Computed values

NaAgF2 (P21/m, No. 11) (uniaxial strain ∥ [100]: +2%) was studied in r2SCAN+D3(BJ), where its lowest optical phonon at the zone centre (negative if imaginary) equals 67.04 cm⁻¹, its mean electronic relative permittivity equals 2.864 and its long-wavelength refractive index (mean over directions) equals 1.692.
CoCuPd8 (Cmmm) was studied in DFT-PBEsol, where its lowest optical phonon at the zone centre (negative if imaginary) equals 88.52 cm⁻¹.